SnMgN2 (11-20) surface (space group R3m), 6.8-Å-thick slab; PBE+rVV10L; conduction band minimum below the vacuum level: 4.68 eV